DFT results

compound & symmetry & case & theory & remark & γ_surf [J/m2] & observed \\
\hline
pyrite-type GeN2(001) slab & - & film 4.7 angstroms in thickness & N12 & - & 1.59 & - \\
BaRhPt2Ga4(10-10) slab & R-3m & film 3.7 angstroms in thickness & MACE-MPA-0 (machine-learned potential) & - & 0.89 & - \\
Hf4AuC2P(11-20) slab & P-6m2 & film 8.3 angstroms in thickness & HSE & doubtful: it includes the strain energy of another functional's geometry & 2.19 & - \\
Ag3TeS3 & P21/m & (001) surface, 8.1 Å film & MS-B86bl & - & 0.17 & - \\
CdHgSe2 & Cm & (010) surface, 6.5 Å film & rev-vdW-DF2 & doubtful: it includes the strain energy of another functional's geometry & 0.36 & - \\
NaAgIn2Te4 & I-42m & (100) surface, 9.6 Å film & PBEsol+D3(BJ) & doubtful: it includes the strain energy of another functional's geometry & 0.78 & - \\
TaV2Co5(100) slab & I4/mmm & film 9.0 angstroms in thickness & GGA-PBEsol & - & 3.27 & - \\
elpasolite Cs2NaFeCl6(110) slab & - & film 7.3 angstroms in thickness & GGA-PBEsol & - & 0.19 & - \\
LaCoN3 & C2/m & (010) surface, 6.0 Å film & r²SCAN+rVV10 & - & 1.03 & - \\
marcasite-type NiSe2(001) slab & - & film 5.4 angstroms in thickness & r²SCAN & - & 0.46 & - \\
PbSn2Te3 & Immm & (010) surface, 6.3 Å film & PET-OMat-S (machine-learned potential) & - & 0.08 & - \\
CrGeO4 & I41md & (110) surface, 8.8 Å film & r²SCAN+rVV10 & doubtful: it includes the strain energy of another functional's geometry & 1.57 & - \\
LiCaAs & Pnma & (001) surface, 7.8 Å film & MS0 & doubtful: it includes the strain energy of another functional's geometry & 0.84 & - \\
CoAg2Cu(11-20) slab & R3m & film 8.1 angstroms in thickness & HSE & doubtful: it includes the strain energy of another functional's geometry & 0.95 & - \\
RbTlI2(10-10) slab & R-3m & film 7.2 angstroms in thickness & GGA-PBEsol & - & 0.19 & - \\
hcp Sn(0001) slab & P6_3/mmc & film 21.3 angstroms in thickness & PET-MAD-S 1.6 (machine-learned potential) & - & 0.33 & Sn (phase not stated): mean surface energy 0.68 J/m² (at melting point) \\